Calculations on ThMnCoGe2 (P4/nmm) with r²SCAN yield a largest atom-resolved magnetic moment of 3.74 Bohr magnetons, a saturation magnetisation μ_0M_s of 0.00 T, a Fermi-level spin polarization magnitude of 0.0 % and a ferromagnetic stabilization energy relative to the lowest competing magnetic order of -92.3 meV per magnetic atom.